Computed values

HSE predicts that a defect pair of antisite boron on the nitrogen sublattice and antisite boron on the nitrogen sublattice in hexagonal BN (at the measured lattice, charge +1, spin 1/2, about Cs symmetry, nucleus: B with 2 N at 1.44 to 1.45 Å and 1 B at 1.79 Å, 1.79 Å from the atom with the most spin, mean of 2 alike) (remark: in a test radical the isotropic part was over 25% off the all-electron value) has an isotropic hyperfine parameter a for ¹¹B of -8.67 MHz and an axial part b of the boron-11 hyperfine tensor (where A∥ = a + 2b) of 0.61 MHz.